Calculated properties

| Compound | System | Theory | Remark | VBM depth below vacuum [eV] |
|---|---|---|---|---|
| Hf2ZrS4Se2 | sheet, +3.2% uniaxial strain along a shortest lattice vector, other dimensions held | r2SCAN meta-GGA | - | 6.5 |
| AgCrP$_2$Se$_6$ | free-standing 2D crystal, uniaxially strained in-plane by +3.6%, normal to a shortest lattice vector | DFT (PBEsol) | - | 5.4 |
| Sn4S3Se | sheet, +0.75% biaxial strain in its plane | HSE06@PBE | doubtful | 4.4 |
| BiSbSeTe$_2$ | free-standing 2D crystal | HSE06@PBE | doubtful | 5.4 |
| WSSe | free-standing 2D crystal, under an in-plane biaxial strain of +1.5% | DFT (PBEsol) | doubtful | 5.1 |
| ordered Mo$_{0.5}$W$_{0.5}$S$_2$ | free-standing 2D crystal, uniaxial strain of +4.5% in the sheet plane, transverse to the shortest primitive vector, no Poisson relaxation | DFT (PBE) | - | 5.7 |
| Ge2Bi3SbTe8 | sheet, +3% biaxial strain in its plane | r2SCAN meta-GGA | doubtful | 5.4 |
| bismuth trisulfide | free-standing 2D crystal | DFT-LDA | - | 6.5 |
| MoO2Br2 | sheet, -0.5% biaxial strain in its plane | HSE06@PBE | - | 7.7 |
| WSeTe | free-standing 2D crystal | DFT-LDA | doubtful | 5.5 |
| PtSSe | free-standing 2D crystal | DFT-LDA | doubtful | 6.5 |
| WMoSeS2Te | sheet | DFT (PBE) | doubtful | 5.8 |